Formula, Space group, System, Theory, Remark, Result
B2 AuCd, "Pm3̄m, No. 221", r2SCAN structure, r2SCAN with spin–orbit coupling, the lattice has imaginary phonons at 295 K in one or more functionals, ballistic conductance per area (across the (001) plane) 0.805 ×10¹⁵ S/m²; ballistic conductance per area (across the (110) plane) 0.787 ×10¹⁵ S/m²; ballistic conductance per area (across the (111) plane) 0.819 ×10¹⁵ S/m²
alpha-Ge, -, Au_Ge, r2SCAN meta-GGA, the spin is unsure, "unpaired electrons (charge +1) 0.0; unpaired electrons (charge 0) 1; unpaired electrons (charge -1) 0.0; local moment on the Au atom (charge 0, in its PAW sphere) 0.13 μB"
H₂S on the GaN(0001) surface with three Cl atoms per four top-layer Ga, -, "coverage 0.95 per nm², intact", RPBE-D3//r2SCAN+rVV10, not checked against measurements; the slab has an unscreened polarization field; a bond of the surface opens, adsorption energy (negative if bound) -0.36 eV
gas-phase reaction between WO₂Cl₂ and SiH₄ yielding the addition product WH(O)(SiH₃O)Cl₂, -, -, ωB97M-V//ωB97X-D3(BJ), not checked against measurements, reaction enthalpy at 298 K -58.2 kJ/mol; Gibbs energy of reaction at 100 °C and 1 bar -10.3 kJ/mol; Gibbs energy of reaction at 200 °C and 1 bar 3.4 kJ/mol; Gibbs energy of reaction at 300 °C and 1 bar 17.0 kJ/mol; Gibbs energy of reaction at 400 °C and 1 bar 30.6 kJ/mol
InGaZnO₄, "P2/m, No. 10", "vanadium-for-Ga substitution, with its cations ordered, net spin 1 μB at charge +1 and 2 μB at charge 0", DD-r2SCAN, "the carrier changes its orbital on the way; such barriers missed their lab check, and real ones can be far lower", classical capture barrier from the configuration-coordinate curves (electron capture at charge +1) 0.00 eV; Marcus capture barrier (electron capture at charge +1) 0.00 eV; Marcus capture barrier (hole capture at charge 0) 0.41 eV
clean (110) facet of Mo, -, "reaction Mo(CO)6 → Mo(CO)5* + CO* at a full inhibitor layer of trimethylamine (bound by NMe3 → C3H8N* + ½ H2; 3.3 per nm²), 1.54 nm² cell", r2SCAN+rVV10, not checked against measurements, reaction energy (from the separated reactants to the adsorbed products) -2.59 eV
wurtzite GaN with In on 25% of the cation sites, -, "stress-free, one quasi-random Ga36In12N48 cell, lowest unconstrained path found for polarization reversal in 48 formula units", DFT-LDA, not checked against measurements, switching barrier 115.6 meV per formula unit
perovskite SrTiO3 with 1 Hf for Ti in 4 formula units, -, "(111) film at -2% biaxial strain, space group P1, pseudocubic axes a ≤ b ≤ c", PBEsol on r2SCAN+rVV10 geometries, this method missed its lab check; for one orientation of the dopants, optical permittivity along a 5.70; optical permittivity along b 5.71; optical permittivity along c 5.62
amorphous SiO₂ with 4.1 OH/nm², -, "band of the antisymmetric deformation of CH3 bonded to N (mixed with the umbrella of CH3 bonded to N; 8 modes per cell) at the reacting site before the step O-H* + O-Hf(C5H5)(NMe2)2* → (O)2Hf(C5H5)(NMe2)* + HNMe2 (earlier: HfCp(NMe2)3 binds at O-H and loses NMe2 as HNMe2), 1.5 nm² cell", r2SCAN+rVV10, "such values missed their lab check in r2SCAN+rVV10; one small patch, and a learned potential made the glass", harmonic wavenumber of the band's lowest mode 1442 cm-1; harmonic wavenumber of the band's highest mode 1504 cm-1
CH2CO adsorbed on Rh(211), -, -, detailed balance with unit sticking on RPBE//rev-vdW-DF2, the same calculation in rev-vdW-DF2 missed its lab check on binding energies, log10 of the desorption rate constant in s⁻¹ (200 °C) 9.0; log10 of the desorption rate constant in s⁻¹ (300 °C) 10.6; log10 of the desorption rate constant in s⁻¹ (400 °C) 11.7
SiH2(NEt2)2 adsorbed on amorphous Al2O3 with 7.2 OH per nm², -, "coverage 0.45 per nm², intact", r2SCAN+rVV10, "one small patch, and a learned potential made the glass; the surface is metastable, as it has a lower form", net Bader charge on the adsorbate 0.04 e; vacuum level shift on adsorption -0.53 eV
"hydroxylated monoclinic HfO₂(1̄11) surface (2.3 terminal OH/nm², 2.3 bridging OH/nm²)", -, "surface Hf atom (bonded to 6 O, and to I of the adsorbate; 1.6 Å below the adsorbate-free surface's top heavy atom) beside intact adsorbed EtI, coverage 0.76 per nm²", r2SCAN ΔSCF on r2SCAN+rVV10 geometries, "its lab check passed, but had no case like this; less sure for a transition metal in a compound", core-level Hf 4f7/2 binding-energy shift (relative to the substrate's own line) 0.22 eV; initial-state part of the Hf 4f7/2 shift (relative to the substrate's own line) 0.20 eV; final-state (screening) part of the Hf 4f7/2 shift (relative to the substrate's own line) 0.02 eV
"TiN(111), with a full layer of O in the places of the next N, and H on one O in three", -, "C atom (in C7H18NSi, which has no bond to the surface; bonded to 2 H, N and C; one of 2 alike) of reacted trimethyl(pyrrolidino)silane (turned into C7H18NSi (with H from the slab, with no bond to the surface)), coverage 1.08 per nm²", r2SCAN on r2SCAN+rVV10 geometries, an idealized termination; other products may be lower, Bader charge of C (ground state) 0.26 e
isolated Mn adatom at a close-packed step edge of Cu(100), -, -, transition-state theory on r2SCAN+rVV10, this method missed its lab check on barriers, rate per path of hopping along the step's foot (25 °C) 4.3e+07 s⁻¹; rate per path of hopping along the step's foot (100 °C) 4.1e+08 s⁻¹; rate per path of hopping along the step's foot (250 °C) 5.3e+09 s⁻¹; rate per path of hopping along the step's foot (400 °C) 2.2e+10 s⁻¹
gas-phase dissociative ionization e⁻ + Cu(nacnac)(PH3) → Cu(PH3) + nacnac⁺ (rearranged) + 2 e⁻, -, "nacnac: N,N'-dimethyl-2,4-pentanediiminato", ωB97M-V//ωB97X-D3(BJ), not checked against measurements, thermochemical threshold energy at 0 K 8.52 eV
reaction TaCp(CO)4(g) + 4 SiH3Cl(g) → TaSi2(s) + 2 SiH2Cl2(g) + 5/2 C2H4(g) + 4 CO(g) + 3/2 H2(g), -, -, optB88-vdW//rev-vdW-DF2, "this method missed its lab check, putting depositions too far uphill", electronic reaction energy 2.28 eV; reaction free energy with each gas at 1 bar (200 °C) -1.04 eV; reaction free energy with each gas at 1 bar (300 °C) -1.73 eV; reaction free energy with each gas at 1 bar (400 °C) -2.41 eV
c-Si, -, "Al_Si-Crᵢ, charge +1, spin 2, about Cs symmetry, nucleus: Al with 4 Si at 2.36 to 2.55 Å and 1 Cr at 2.48 Å, part of the defect, 2.48 Å from the atom with the most spin", r2SCAN on HSE06 geometries, the isotropic part lacks core polarization, isotropic ²⁷Al hyperfine coupling a -10.1 MHz; axial ²⁷Al hyperfine coupling b (A∥ = a + 2b) -2.59 MHz
C₂H₅* + O* → C₂H₄* + OH* on Ni(111), -, -, harmonic transition-state theory on rev-vdW-DF2, this method missed its lab check on barriers, "log10 of the forward rate constant in s⁻¹ (200 °C, per site at unit coverages) 4.2; log10 of the forward rate constant in s⁻¹ (300 °C, per site at unit coverages) 5.7; log10 of the forward rate constant in s⁻¹ (400 °C, per site at unit coverages) 6.8; log10 of the backward rate constant in s⁻¹ (300 °C, per site at unit coverages) 4.5"
O vacancy at the 180° domain wall on (010) in polar orthorhombic (Pca2₁) Hf₀.₅Zr₀.₅O₂, -, "with the tetragonal pattern reversed and the polar layers in register, which is locally Pbca, cations ordered in planes that alternate along c, charge +1, defect at (0.25, 0.25, 0.25) of the non-polar parent's cell, 4-fold O site, one defect per 53 Å² of wall", r2SCAN on r2SCAN+rVV10 geometries, "not checked against measurements; uncorrected for its images' field, which can attract the wall", binding energy to the wall (positive if they attract) -0.001 eV; size of its energy difference between the two domains 0.005 eV
monoclinic (P21/c) ZrO2 with Mg on 6.25% of the cation sites and compensating vacancies on 3.12% of the O sites, -, "clamped to the polar phase's (001) plane at +2% biaxial strain, in its own lowest orientation, one quasi-random Zr30Mg2O62 cell", r2SCAN+rVV10, -, mean Bader charge of Mg 1.77 e; mean Bader charge of Zr 2.68 e; mean Bader charge of O -1.35 e
reaction Ru(chd)(CO)3* → Ru(CO)3* + chd* on Ru(10-15), -, "chd: 1,3-cyclohexadiene", RPBE//rev-vdW-DF2, it probably has a faster way to split; DFT didn't follow the whole path, activation barrier from the adsorbed reactant 0.82 eV; energy of the transition state relative to the gas-phase reactant -0.53 eV
H-terminated Si₀.₅Ge₀.₅(100)-(2×1) with one H per dimer atom, -, "reaction Si-H* + ZrCl4 → Si-ZrCl3* + HCl (ligand exchange on a hydrogen-ended surface), 1.22 nm² cell", HSE06-D3(BJ)//r2SCAN+rVV10, not checked against measurements; one random arrangement of the alloy, "activation barrier (from the adsorbed state) 1.56 eV; transition-state energy (relative to the separated reactants) 0.81 eV; reverse barrier (from the adsorbed products) 0.19 eV; overall barrier (largest rise from any state to a later one, desorption included) 1.77 eV"
ZrSi₂, "Cmcm, No. 63", phosphorus displaced off-center from the zirconium lattice site, RPBE + defect scattering theory, not checked against measurements, residual resistivity in the dilute limit (averaged over directions) 31.6 μΩ cm per at.%
amorphous In-Ga-Zn oxide (In:Ga:Zn = 4:2:3), -, "O atom (bonded to 2 In and 1 Ga; 2.83 Å from the defect) at interstitial H (charge -1; as H on metal; nearest metals In at 1.8 Å, In at 2.0 Å, Ga at 2.1 Å, In at 2.6 Å and In at 3.5 Å)", LAK on r2SCAN geometries, such values missed their lab check; a learned potential made the glass; usually not the lowest form at this charge, quadrupole coupling C_Q of ¹⁷O 3.85 MHz